Within HSEsol+SOC, the (110) LaYPdCu surface [F-43m] (7.5 Å thick film) is found to have an electron work function of 3.00 eV.
Within PBEsol+D3(BJ), a two-dimensional crystal of ordered GaTe0.5Se0.5 [C2/m] (layer number N = 1) is found to have a CBM depth below vacuum of 3.82 eV.
the (10-10) In5Sn surface [R32] (8.2 Å thick film) was studied in LDA (remark: doubtful: it includes the strain energy of another functional's geometry), where its surface formation energy equals 0.55 J/m^2.
Within HSE06, the (100) surface of Gd2Te3 [Pnma] (17.9 Å film) is found to have an E_vac − E_VBM of 5.24 eV.
Sc5Sb4Se [I4/m] was studied in LDA, where its N(E) within ~0.4 eV of EF equals 0.352 states/eV per atom.
GeSi5 [Pmm2] was studied in HSE06, where its theoretical largest energy gap near the Fermi level equals 1.040 eV and its theoretical E_gap (HOMO-LUMO) equals 1.040 eV.
Within PBEsol, CsRb3Ca2H8 [Amm2] is found to have a mh* (harmonic average over directions) of 1.186 m₀ and an energy relative to the composition-weighted average of Cs2CaH4 and Rb2CaH4 in their I4/mmm forms of 2.344 meV/atom.
Fe3CoPtNi [Amm2] was studied in PET-OMat-S (machine-learned potential), where its volume equals 12.2 A^3/atom.
Within MACE-MPA-0 (machine-learned potential), SnC7 [P-43m] is found to have a speed of sound (longitudinal, polycrystalline) of 8.307 km s⁻¹, a S-wave velocity of the polycrystalline material of 4.725 km s⁻¹ and a θD from elastic constants of 792.3 K.
the (10-10) K2MnGeF6 surface [R-3] (7.0 Å thick film) was studied in r2SCAN, where its CBM depth below vacuum equals 1.41 eV.
Within r2SCAN, a neutral Sn-on-Zr antisite (site 2 of 2) in Zr2Sn [Pnma] (24-atom cell) is found to have an average outward displacement of the defect's nearest neighbors of 0.019 Å and a maximum displacement of a host atom from its unrelaxed position of 0.220 Å.
Within r2SCAN+D3(BJ), the (10-10) TiNb2Ru3 surface [P-3m1] (11.4 Å thick film) is found to have a surface formation energy of 2.87 J/m^2.